Relaxed structures from a DFT study of interstitial C near the interface of Al2O3 on 4H-SiC(0001)

They can include metastable forms and reference structures, such as a clean host or a free molecule. Learned potentials proposed many of the starting structures, and made any amorphous part.

A periodic cell (Al50C76H4O81Si75, charge -1, net moment 1 μB), relaxed in r2SCAN:
286
Lattice="11.0974 0 0 -0.4268 11.0892 0 0.2194 0.2714 24.2736" pbc="T T T"
C 8.149 0.777 0.122
C 10.3 3.057 0.213
C 7.287 3.727 0.209
C 4.253 4.417 0.173
C 6.456 6.635 0.221
C 0.408 8.184 0.211
C 5.557 9.608 0.177
C 0.028 0.069 0.29
C 5.147 1.494 0.311
C 3.399 7.495 0.263
C 8.65 8.892 0.258
C 2.556 10.458 0.275
C 2.184 2.315 0.373
C 1.265 5.213 0.374
C 9.432 5.957 0.424
Si 6.458 0.244 0.801
Si 8.58 2.5 0.786
Si 5.581 3.248 0.835
Si 4.71 6.168 0.757
Si 6.863 8.379 0.785
Si 0.431 1.818 0.88
Si 7.703 5.428 0.897
Si 1.676 6.993 0.862
Si 3.894 9.187 0.89
Si 0.845 9.875 0.88
Si 8.971 10.662 0.852
Si 3.463 1.051 0.975
Si 2.611 4.032 1
Si 10.678 4.716 1.045
Si 9.886 7.675 0.987
C 6.447 0.272 2.722
C 8.579 2.497 2.722
C 5.581 3.243 2.744
C 4.712 6.2 2.699
C 6.885 8.414 2.707
C 3.45 1.033 2.821
C 0.469 1.779 2.776
C 2.596 3.999 2.846
C 7.711 5.446 2.784
C 1.729 6.941 2.77
C 9.859 7.68 2.84
C 3.867 9.179 2.767
C 0.892 9.901 2.772
C 9.001 10.643 2.752
C 10.696 4.714 2.878
Si 1.735 0.533 3.417
Si 9.849 1.278 3.393
Si 6.872 2.003 3.362
Si 3.893 2.763 3.433
Si 8.976 4.209 3.43
Si 5.997 4.97 3.383
Si 3.026 5.733 3.413
Si 8.139 7.178 3.403
Si 5.164 7.922 3.351
Si 2.165 8.665 3.406
Si 10.277 9.415 3.414
Si 7.295 10.136 3.373
Si 4.322 10.885 3.408
Si 0.889 3.485 3.46
Si 0.039 6.45 3.458
C 1.744 0.527 5.306
C 9.857 1.273 5.294
C 6.869 2.002 5.271
C 3.888 2.748 5.314
C 0.898 3.481 5.335
C 8.994 4.216 5.316
C 6.006 4.967 5.281
C 3.03 5.712 5.307
C 0.042 6.441 5.333
C 8.144 7.181 5.294
C 5.163 7.918 5.26
C 2.172 8.657 5.298
C 10.283 9.409 5.3
C 7.296 10.133 5.273
C 4.31 10.878 5.293
Si 6.446 0.275 5.91
Si 3.456 1.02 5.931
Si 0.468 1.755 5.946
Si 8.569 2.493 5.93
Si 5.601 3.24 5.921
Si 2.608 3.981 5.942
Si 7.716 5.457 5.922
Si 4.739 6.199 5.921
Si 1.749 6.934 5.945
Si 9.853 7.681 5.928
Si 6.866 8.411 5.913
Si 3.885 9.148 5.914
Si 0.894 9.888 5.93
Si 8.999 10.635 5.919
Si 10.708 4.712 5.951
C 6.44 0.266 7.79
C 3.459 1.016 7.812
C 0.478 1.751 7.83
C 8.57 2.49 7.816
C 5.608 3.24 7.805
C 2.613 3.97 7.825
C 10.716 4.707 7.833
C 7.733 5.459 7.801
C 4.745 6.192 7.806
C 1.751 6.92 7.826
C 9.859 7.68 7.803
C 6.867 8.406 7.797
C 3.883 9.141 7.8
C 0.899 9.875 7.809
C 9.002 10.632 7.801
Si 8.132 0.759 8.44
Si 5.176 1.508 8.433
Si 4.323 4.465 8.446
Si 9.437 5.961 8.446
Si 3.461 7.416 8.446
Si 8.571 8.905 8.44
Si 5.589 9.629 8.448
Si 2.603 10.377 8.444
Si 10.719 11.106 8.443
Si 2.192 2.248 8.473
Si 10.28 2.974 8.455
Si 7.311 3.749 8.457
Si 1.335 5.191 8.471
Si 6.456 6.679 8.452
Si 0.468 8.15 8.458
C 8.109 0.749 10.325
C 5.183 1.516 10.299
C 10.269 2.963 10.341
C 4.33 4.456 10.334
C 9.46 5.98 10.314
C 6.469 6.67 10.337
C 3.453 7.397 10.333
C 8.567 8.912 10.316
C 5.576 9.609 10.339
C 2.603 10.372 10.328
C 10.725 11.09 10.324
C 2.206 2.246 10.392
C 7.325 3.77 10.365
C 1.345 5.169 10.373
C 0.479 8.136 10.356
Si 0.476 1.732 10.932
Si 8.541 2.468 10.906
Si 5.622 3.235 10.924
Si 10.705 4.713 10.943
Si 4.765 6.185 10.942
Si 3.868 9.114 10.932
Si 8.988 10.635 10.906
Si 6.394 0.24 10.994
Si 3.5 0.999 10.968
Si 2.648 3.97 11.01
Si 7.793 5.512 11.029
Si 1.753 6.889 10.971
Si 9.851 7.704 10.975
Si 6.864 8.392 10.99
Si 0.908 9.858 10.965
H 0.484 1.676 12.409
H 4.742 6.179 12.431
O 10.643 4.741 12.528
O 9.051 10.735 12.538
O 6.164 0.177 12.603
O 3.656 0.952 12.593
O 8.398 2.379 12.551
O 5.644 3.227 12.579
O 1.843 6.862 12.634
O 9.724 7.905 12.627
O 6.89 8.249 12.588
O 3.73 9.145 12.584
O 0.886 9.681 12.613
O 2.843 4.042 12.689
O 8.044 5.689 12.663
Al 4.198 10.733 13.436
Al 8.085 7.425 13.581
Al 9.535 1.116 13.748
Al 9.403 4.321 13.691
Al 2.058 8.481 13.668
Al 10.058 9.472 13.691
Al 7.029 2.522 13.833
Al 4.201 3.091 13.762
Al 2.545 5.477 13.96
O 10.255 2.736 14.109
O 10.34 11.124 14.47
O 7.844 3.918 14.599
O 8.642 8.9 14.623
O 2.749 9.997 14.607
O 7.986 1.102 14.658
O 5.549 2.357 14.783
O 4.015 4.635 14.777
O 2.817 7.132 14.758
O 0.441 8.885 14.82
C 1.961 1.572 14.896
O 3.306 1.907 14.895
Al 0.962 10.807 14.874
O 1.248 4.648 14.989
O 9.786 5.451 15.047
Al 0.606 2.911 15.06
O 5.054 10.692 15.164
O 7.527 6.861 15.252
Al 7.064 0.221 15.816
Al 7.905 5.217 15.795
Al 0.133 5.584 16.024
Al 4.669 1.481 16.084
Al 3.785 9.724 16.114
Al 8.074 8.427 16.233
Al 4.491 4.512 16.465
Al 2.824 7.248 16.511
O 10.815 2.462 16.638
O 0.959 6.973 16.681
Al 0.319 8.67 16.686
O 0.47 10.631 16.698
O 6.294 4.499 16.81
O 4.526 8.094 16.807
O 2.299 8.953 16.939
O 7.304 10.061 16.886
O 6.326 1.387 16.986
O 3.404 11.235 17.068
O 4.158 2.9 17.198
O 9.63 8.455 17.19
O 8.934 5.163 17.322
O 3.263 5.634 17.311
Al 0.157 0.988 17.498
Al 6.761 2.969 17.709
O 0.355 4.742 17.654
O 7.247 7.489 17.73
Al 9.991 3.644 17.786
Al 1.874 10.531 17.88
O 8.457 2.72 18.13
Al 5.59 7.836 18.211
O 1.766 1.201 18.35
Al 1.889 5.203 18.428
Al 8.641 6.567 18.363
O 10.019 0.209 18.542
Al 3.286 2.142 18.517
O 0.522 9.072 18.659
Al 7.075 10.379 18.678
O 5.497 9.535 18.898
Al 9.853 9.122 19.015
O 2.387 3.589 19.198
O 10.57 2.701 19.27
Al 9.104 1.538 19.409
O 6.115 3.497 19.388
O 2.602 10.095 19.414
O 4.554 1.223 19.509
O 5.333 6.497 19.517
O 9.791 7.296 19.472
O 7.331 0.859 19.593
O 8.132 9.348 19.617
O 1.672 6.463 19.706
Al 4.248 10.512 19.676
O 8.114 5.555 19.752
Al 1.745 8.445 19.832
Al 6.455 5.152 19.93
Al 1.008 2.842 20.062
Al 5.892 2.069 20.457
O 3.376 8.182 20.564
Al 9.399 6.298 20.932
O 10.169 9.738 20.944
O 1.486 1.379 21.033
Al 4.39 6.922 21.049
O 9.587 1.201 21.216
O 0.685 4.173 21.183
Al 1.478 5.816 21.43
Al 8.487 9.203 21.408
O 4.489 10.353 21.445
Al 11.12 0.296 21.485
O 1.337 9.055 21.535
O 4.404 2.575 21.626
O 3.401 5.497 21.61
O 8.251 7.414 21.723
O 7.172 2.354 21.811
O 6.433 5.165 21.779
O 10.986 6.831 21.759
O 5.697 7.895 21.859
O 9.23 4.688 22.011
Al 2.997 9.35 22.026
O 7.248 10.373 21.984
Al 2.961 1.454 22.104
Al 8.23 0.959 22.379
Al 7.633 3.968 22.514
Al -0.031 8.509 22.541
Al 5.728 9.613 22.481
Al 3.907 4.075 22.611
Al 6.851 6.795 22.565
Al 10.831 4.182 22.714
O 2.717 10.968 23.025
O 0.362 0.347 23.14
O 3.485 8.047 23.109
O 9.351 9.145 23.118
O 2.57 2.817 23.175
O 1.212 5.243 23.221
H 5.34 1.759 23.491
H 9.707 6.272 23.611

A periodic cell (Al50C76H4O81Si75, charge -2), relaxed in r2SCAN:
286
Lattice="11.0974 0 0 -0.4268 11.0892 0 0.2194 0.2714 24.2736" pbc="T T T"
C 8.174 0.762 0.15
C 10.329 3.077 0.221
C 7.305 3.707 0.241
C 4.274 4.411 0.171
C 6.479 6.631 0.206
C 0.448 8.187 0.176
C 5.591 9.583 0.239
C 0.025 0.092 0.306
C 5.173 1.468 0.301
C 2.216 2.288 0.341
C 3.457 7.489 0.291
C 8.674 8.886 0.289
C 2.635 10.318 0.267
C 1.295 5.219 0.399
C 9.457 5.954 0.438
Si 6.485 0.226 0.806
Si 8.61 2.486 0.791
Si 5.59 3.22 0.829
Si 4.74 6.16 0.759
Si 6.89 8.371 0.808
Si 0.917 9.891 0.832
Si 3.47 0.937 0.869
Si 0.458 1.825 0.875
Si 7.723 5.419 0.89
Si 1.721 6.997 0.857
Si 8.996 10.657 0.894
Si 2.636 4.005 0.988
Si 9.924 7.678 0.976
Si 3.916 9.178 0.964
Si 10.705 4.716 1.061
C 6.463 0.263 2.741
C 8.603 2.488 2.738
C 5.596 3.228 2.749
C 4.738 6.186 2.714
C 6.907 8.395 2.739
C 3.465 1.012 2.778
C 0.49 1.778 2.785
C 2.615 3.987 2.845
C 7.73 5.438 2.79
C 1.755 6.943 2.779
C 9.89 7.673 2.844
C 3.906 9.153 2.837
C 0.893 9.897 2.766
C 9.007 10.629 2.793
C 10.718 4.712 2.896
Si 1.759 0.523 3.398
Si 9.871 1.268 3.399
Si 6.89 1.991 3.361
Si 3.904 2.733 3.408
Si 8.996 4.201 3.431
Si 6.015 4.954 3.381
Si 3.048 5.723 3.408
Si 8.166 7.168 3.406
Si 5.189 7.905 3.378
Si 2.183 8.669 3.41
Si 10.299 9.409 3.419
Si 7.306 10.125 3.39
Si 4.333 10.879 3.408
Si 0.91 3.477 3.461
Si 0.066 6.449 3.46
C 1.761 0.521 5.309
C 9.875 1.266 5.309
C 6.887 1.996 5.282
C 3.902 2.738 5.311
C 0.914 3.475 5.346
C 9.011 4.211 5.327
C 6.024 4.958 5.291
C 3.046 5.706 5.314
C 0.061 6.437 5.345
C 8.167 7.173 5.308
C 5.184 7.905 5.292
C 2.183 8.654 5.314
C 10.3 9.402 5.316
C 7.307 10.125 5.298
C 4.324 10.877 5.308
Si 6.457 0.271 5.915
Si 3.469 1.014 5.929
Si 0.486 1.748 5.945
Si 8.585 2.487 5.93
Si 5.613 3.231 5.915
Si 2.625 3.973 5.937
Si 7.733 5.45 5.924
Si 4.756 6.19 5.926
Si 1.766 6.931 5.948
Si 9.872 7.676 5.935
Si 6.884 8.402 5.924
Si 3.9 9.144 5.917
Si 0.909 9.885 5.936
Si 9.015 10.627 5.924
Si 10.724 4.707 5.952
C 6.45 0.263 7.803
C 3.47 1.015 7.822
C 0.491 1.746 7.843
C 8.583 2.486 7.825
C 5.619 3.236 7.811
C 2.625 3.967 7.832
C 10.727 4.703 7.845
C 7.746 5.456 7.811
C 4.758 6.188 7.82
C 1.764 6.918 7.841
C 9.874 7.676 7.819
C 6.883 8.4 7.816
C 3.895 9.141 7.816
C 0.913 9.875 7.829
C 9.017 10.626 7.816
Si 8.145 0.754 8.439
Si 5.185 1.507 8.436
Si 4.334 4.462 8.445
Si 8.585 8.9 8.45
Si 2.205 2.245 8.474
Si 10.291 2.97 8.46
Si 7.323 3.745 8.454
Si 1.345 5.189 8.473
Si 9.449 5.959 8.455
Si 6.469 6.674 8.459
Si 3.473 7.415 8.451
Si 0.481 8.149 8.469
Si 5.603 9.626 8.453
Si 2.618 10.38 8.454
Si 10.731 11.103 8.454
C 8.12 0.743 10.325
C 5.19 1.521 10.312
C 4.337 4.458 10.338
C 9.468 5.98 10.331
C 3.462 7.4 10.345
C 8.576 8.907 10.332
C 10.733 11.089 10.347
C 2.216 2.247 10.403
C 10.275 2.958 10.357
C 7.335 3.77 10.366
C 1.349 5.169 10.385
C 6.478 6.666 10.351
C 0.487 8.138 10.378
C 5.589 9.609 10.351
C 2.62 10.383 10.351
Si 0.486 1.734 10.937
Si 8.541 2.459 10.907
Si 5.633 3.243 10.917
Si 4.772 6.185 10.947
Si 3.882 9.118 10.94
Si 8.991 10.63 10.915
Si 6.407 0.245 10.987
Si 3.512 1.013 10.993
Si 2.653 3.973 11
Si 10.708 4.71 10.957
Si 7.801 5.508 11.033
Si 1.762 6.889 10.975
Si 9.856 7.704 10.999
Si 6.873 8.388 11.001
Si 0.923 9.861 10.98
H 0.515 1.682 12.422
H 4.741 6.172 12.438
O 8.355 2.348 12.547
O 10.625 4.728 12.543
O 6.172 0.209 12.599
O 3.658 1.009 12.644
O 5.649 3.259 12.577
O 1.856 6.861 12.642
O 6.884 8.237 12.6
O 3.75 9.156 12.595
O 0.929 9.694 12.628
O 9.021 10.719 12.552
O 2.843 4.042 12.689
O 8.048 5.668 12.68
O 9.71 7.906 12.657
Al 4.235 10.736 13.448
Al 8.053 7.424 13.629
Al 9.49 1.103 13.747
Al 4.198 3.146 13.711
Al 9.319 4.347 13.668
Al 2.088 8.495 13.656
Al 10.001 9.456 13.733
Al 6.979 2.474 13.827
Al 2.556 5.513 13.958
O 10.182 2.738 14.086
O 10.34 11.13 14.45
O 7.769 3.897 14.587
O 2.738 10.032 14.599
O 7.95 1.085 14.664
O 5.423 2.258 14.714
O 2.854 7.162 14.748
O 8.597 8.887 14.672
C 1.912 1.59 14.837
O 4.007 4.629 14.781
O 0.422 8.879 14.823
Al 0.942 10.729 14.868
O 3.13 1.957 14.961
Al 0.517 2.997 15
O 1.241 4.673 14.953
O 9.761 5.416 15.048
O 5.096 10.613 15.133
O 7.482 6.843 15.281
Al 7.066 0.183 15.847
Al 7.794 5.184 15.81
Al 0.116 5.625 15.993
Al 4.665 1.481 16.146
Al 3.817 9.706 16.107
Al 8.026 8.419 16.319
Al 4.454 4.515 16.493
Al 2.865 7.282 16.512
O 10.917 2.5 16.605
O 0.996 6.977 16.647
Al 0.337 8.668 16.719
O 0.505 10.663 16.67
O 6.245 4.444 16.773
O 4.538 8.129 16.822
O 6.296 1.392 16.943
O 2.299 8.974 16.91
O 7.328 10.076 16.934
O 3.421 11.217 17.005
O 4.093 2.885 17.199
O 9.639 8.465 17.182
O 8.819 5.163 17.308
O 3.253 5.655 17.279
Al 0.183 1.012 17.49
O 0.288 4.803 17.607
Al 6.771 2.938 17.702
Al 9.928 3.686 17.727
O 7.158 7.54 17.825
Al 1.919 10.568 17.861
O 8.463 2.665 17.971
O 1.813 1.222 18.26
Al 1.834 5.303 18.377
Al 8.478 6.492 18.421
Al 5.388 7.883 18.416
O 10.029 0.326 18.475
Al 3.246 2.208 18.613
O 0.548 8.991 18.633
Al 7.149 10.391 18.747
Al 9.913 8.931 19.017
O 5.562 9.644 18.998
O 2.307 3.694 19.132
O 10.429 2.906 19.273
Al 9.138 1.565 19.415
O 6.128 3.418 19.359
O 9.738 7.18 19.438
O 2.526 10.135 19.435
O 5.422 6.32 19.517
O 7.361 0.907 19.574
O 4.508 1.174 19.572
O 1.648 6.516 19.662
O 3.739 8.051 19.673
Al 1.933 8.41 19.738
O 8.307 9.429 19.676
O 8.116 5.42 19.791
Al 4.177 10.402 19.841
Al 0.843 3.184 20.031
Al 6.464 5.024 20.011
Al 5.922 2.012 20.456
O 1.289 1.793 20.917
Al 4.367 6.958 20.879
Al 9.351 6.235 20.955
O 9.646 1.065 21.142
O 10.418 9.64 21.099
O 0.613 4.46 21.16
Al 0.309 0.326 21.542
O 4.365 2.69 21.535
Al 1.448 6.087 21.463
Al 8.56 9.223 21.482
O 3.377 5.634 21.611
O 1.711 8.416 21.565
O 4.315 10.287 21.626
O 8.206 7.409 21.675
Al 2.817 1.609 21.843
O 7.202 2.296 21.823
O 6.437 5.088 21.831
O 10.852 6.824 21.794
O 5.655 7.85 21.769
O 7.203 10.314 22.004
O 1.775 11.048 22.002
O 9.204 4.662 22.058
Al 8.338 0.886 22.379
Al 6.813 6.776 22.528
Al 0.024 8.478 22.455
Al 5.635 9.52 22.548
Al 7.639 3.905 22.558
Al 3.888 4.155 22.582
Al 2.771 9.707 22.609
Al 10.849 4.282 22.731
O 2.575 2.833 23.143
O 11.012 0.534 23.202
O 1.235 5.324 23.24
O 3.659 8.206 23.171
O 9.349 9.09 23.158
H 5.386 1.732 23.478
H 9.728 6.283 23.625

A periodic cell (Al50C76H4O81Si75, net moment 2 μB), relaxed in r2SCAN:
286
Lattice="11.0974 0 0 -0.4268 11.0892 0 0.2194 0.2714 24.2736" pbc="T T T"
C 8.151 0.78 0.126
C 10.301 3.06 0.217
C 7.289 3.73 0.213
C 4.255 4.42 0.175
C 6.458 6.638 0.225
C 0.413 8.187 0.214
C 5.559 9.611 0.18
C 0.032 0.073 0.293
C 5.149 1.497 0.314
C 3.401 7.495 0.267
C 8.654 8.896 0.258
C 2.559 10.46 0.284
C 2.186 2.318 0.377
C 1.266 5.216 0.377
C 9.435 5.96 0.426
Si 6.46 0.247 0.805
Si 8.581 2.503 0.791
Si 5.583 3.251 0.839
Si 4.713 6.17 0.761
Si 6.866 8.382 0.787
Si 0.433 1.821 0.884
Si 7.705 5.431 0.901
Si 1.679 6.995 0.867
Si 3.897 9.188 0.895
Si 0.847 9.879 0.886
Si 8.975 10.665 0.855
Si 3.466 1.054 0.98
Si 2.612 4.035 1.003
Si 9.889 7.678 0.989
Si 10.68 4.719 1.05
C 6.449 0.275 2.724
C 8.581 2.5 2.725
C 5.582 3.247 2.747
C 4.714 6.204 2.703
C 6.887 8.417 2.709
C 3.452 1.037 2.825
C 0.472 1.782 2.779
C 2.598 4.003 2.849
C 7.713 5.449 2.787
C 1.731 6.944 2.774
C 9.862 7.684 2.842
C 3.869 9.181 2.771
C 0.894 9.904 2.777
C 9.004 10.646 2.754
C 10.699 4.718 2.881
Si 1.737 0.536 3.419
Si 9.851 1.281 3.394
Si 6.874 2.006 3.363
Si 3.895 2.766 3.435
Si 8.978 4.212 3.431
Si 5.999 4.973 3.384
Si 3.028 5.737 3.416
Si 8.141 7.181 3.405
Si 5.167 7.925 3.353
Si 2.167 8.668 3.41
Si 10.28 9.418 3.417
Si 7.298 10.14 3.375
Si 4.324 10.888 3.41
Si 0.892 3.488 3.462
Si 0.042 6.454 3.46
C 1.747 0.531 5.31
C 9.86 1.276 5.296
C 6.871 2.005 5.273
C 3.89 2.752 5.317
C 0.9 3.484 5.338
C 8.996 4.22 5.317
C 6.008 4.971 5.284
C 3.031 5.717 5.311
C 0.045 6.445 5.337
C 8.147 7.186 5.296
C 5.164 7.923 5.265
C 2.174 8.661 5.303
C 10.287 9.413 5.304
C 7.298 10.137 5.276
C 4.312 10.881 5.297
Si 6.447 0.279 5.909
Si 3.458 1.023 5.931
Si 0.47 1.758 5.945
Si 8.571 2.497 5.926
Si 5.602 3.245 5.919
Si 2.61 3.985 5.942
Si 10.709 4.715 5.95
Si 7.718 5.461 5.92
Si 4.741 6.204 5.922
Si 1.752 6.939 5.947
Si 9.856 7.685 5.929
Si 6.867 8.415 5.913
Si 3.886 9.153 5.918
Si 0.897 9.892 5.934
Si 9.002 10.638 5.918
C 6.441 0.269 7.793
C 3.462 1.02 7.816
C 0.48 1.754 7.832
C 8.573 2.493 7.814
C 5.61 3.245 7.806
C 2.614 3.975 7.827
C 10.717 4.711 7.834
C 7.735 5.464 7.801
C 4.747 6.198 7.811
C 1.753 6.925 7.832
C 9.862 7.684 7.807
C 6.868 8.409 7.801
C 3.883 9.148 7.811
C 0.904 9.881 7.819
C 9.005 10.634 7.803
Si 8.135 0.762 8.431
Si 5.178 1.514 8.429
Si 10.282 2.978 8.45
Si 7.315 3.753 8.447
Si 4.325 4.471 8.442
Si 9.439 5.965 8.444
Si 3.462 7.422 8.449
Si 8.572 8.907 8.437
Si 5.591 9.632 8.448
Si 10.721 11.109 8.442
Si 2.194 2.252 8.469
Si 1.335 5.196 8.467
Si 6.458 6.682 8.451
Si 0.471 8.156 8.461
Si 2.607 10.386 8.454
C 8.113 0.751 10.317
C 5.187 1.524 10.3
C 10.27 2.966 10.339
C 4.331 4.461 10.334
C 9.463 5.981 10.317
C 6.471 6.669 10.341
C 3.454 7.405 10.344
C 8.566 8.911 10.316
C 5.577 9.613 10.347
C 10.724 11.093 10.329
C 2.207 2.251 10.393
C 7.332 3.774 10.356
C 1.344 5.174 10.374
C 0.481 8.142 10.365
C 2.609 10.39 10.356
Si 0.475 1.737 10.925
Si 8.543 2.469 10.892
Si 5.632 3.245 10.908
Si 10.706 4.713 10.944
Si 4.766 6.188 10.945
Si 3.871 9.121 10.941
Si 8.985 10.633 10.893
Si 6.403 0.248 10.977
Si 3.508 1.026 10.98
Si 2.645 3.975 10.992
Si 7.797 5.509 11.023
Si 1.753 6.891 10.969
Si 9.85 7.704 10.972
Si 6.865 8.391 10.989
Si 0.907 9.866 10.97
H 0.484 1.68 12.404
H 4.737 6.175 12.435
O 8.388 2.373 12.541
O 10.639 4.723 12.532
O 9.029 10.719 12.53
O 6.179 0.201 12.593
O 3.688 1.048 12.634
O 5.663 3.243 12.568
O 1.842 6.857 12.636
O 9.714 7.897 12.631
O 6.882 8.238 12.589
O 3.726 9.168 12.604
O 0.885 9.687 12.627
O 2.835 4.027 12.68
O 8.052 5.663 12.668
Al 4.235 10.753 13.426
Al 8.073 7.415 13.581
Al 2.065 8.474 13.647
Al 9.505 1.098 13.712
Al 4.195 3.058 13.672
Al 9.353 4.309 13.653
Al 10.022 9.458 13.672
Al 7.001 2.486 13.813
Al 2.549 5.457 13.955
O 10.226 2.71 14.085
O 10.353 11.133 14.427
O 7.971 1.079 14.642
O 7.808 3.883 14.598
O 8.618 8.907 14.623
O 2.694 10.064 14.601
O 5.47 2.245 14.716
O 4.006 4.577 14.766
O 2.821 7.124 14.753
O 0.416 8.873 14.826
C 1.953 1.624 14.888
O 3.194 1.96 14.944
Al 0.915 10.72 14.854
O 1.25 4.592 15.001
Al 0.497 2.924 15.088
O 9.787 5.373 15.055
O 5.064 10.627 15.139
O 7.553 6.837 15.251
Al 7.065 0.186 15.803
Al 7.907 5.186 15.795
Al 0.129 5.564 16.03
Al 4.695 1.49 16.14
Al 3.781 9.708 16.095
Al 8.072 8.416 16.237
Al 4.487 4.507 16.461
Al 2.821 7.24 16.51
O 10.811 2.45 16.642
O 0.958 6.957 16.668
Al 0.314 8.652 16.699
O 0.494 10.684 16.665
O 6.288 4.471 16.799
O 4.511 8.084 16.812
O 2.284 8.954 16.902
O 7.299 10.05 16.891
O 6.344 1.397 16.957
O 3.415 11.229 17.026
O 4.142 2.892 17.198
O 9.63 8.46 17.183
O 8.929 5.153 17.33
O 3.256 5.62 17.3
Al 0.164 1.003 17.555
Al 6.779 2.966 17.729
O 0.357 4.73 17.66
O 7.239 7.478 17.723
Al 9.989 3.646 17.808
Al 1.889 10.536 17.858
O 8.471 2.714 18.151
Al 5.582 7.827 18.218
O 1.799 1.2 18.339
Al 1.889 5.205 18.44
Al 8.628 6.56 18.372
O 9.598 11.272 18.548
Al 3.293 2.161 18.558
O 0.523 9.081 18.634
Al 7.071 10.362 18.684
O 5.491 9.527 18.896
Al 9.85 9.128 19.021
O 10.608 2.649 19.241
O 2.388 3.596 19.217
Al 9.104 1.513 19.421
O 6.111 3.495 19.389
O 2.615 10.084 19.381
O 4.565 1.216 19.5
O 5.323 6.496 19.523
O 9.793 7.291 19.463
O 7.333 0.85 19.578
O 8.126 9.331 19.617
O 1.671 6.472 19.702
Al 4.252 10.501 19.69
O 8.105 5.553 19.757
Al 1.743 8.456 19.833
Al 6.446 5.153 19.946
Al 1.01 2.851 20.092
Al 5.888 2.07 20.471
O 3.369 8.188 20.573
Al 9.4 6.303 20.937
O 10.164 9.743 20.927
O 1.494 1.378 21.032
Al 4.384 6.93 21.067
O 9.591 1.202 21.216
O 0.664 4.188 21.181
Al 1.476 5.825 21.437
Al 8.487 9.203 21.413
Al 11.124 0.291 21.49
O 1.331 9.082 21.53
O 4.486 10.355 21.452
O 4.399 2.573 21.621
O 3.395 5.497 21.608
O 8.251 7.415 21.726
O 7.176 2.354 21.807
O 6.427 5.165 21.786
O 10.991 6.844 21.755
O 5.699 7.901 21.861
O 9.227 4.695 22.011
Al 2.993 9.351 22.043
O 7.249 10.378 21.98
Al 2.96 1.452 22.121
Al 8.234 0.961 22.389
Al 7.633 3.97 22.521
Al 5.732 9.618 22.488
Al 3.908 4.078 22.616
Al 6.852 6.799 22.572
Al -0.024 8.512 22.552
Al 10.824 4.193 22.726
O 2.718 10.968 23.034
O 0.369 0.354 23.142
O 3.481 8.036 23.108
O 9.358 9.153 23.114
O 2.57 2.823 23.176
O 1.208 5.249 23.221
H 5.342 1.761 23.494
H 9.708 6.277 23.613
